DFT results

Ti7O8N3 (space group C2/m, monoclinic), wavelength: 555, thickness: 200 | DFT (PBEsol) | colour coordinate a* -2 | CIELAB yellow-blue coordinate b* -12 | CIE 1976 a,b chroma 12 | solar absorptivity of a planar surface 64 % | visible light transmittance of a film 200 nm thick 8 % | spectral width of the hyperbolic region 0.42 eV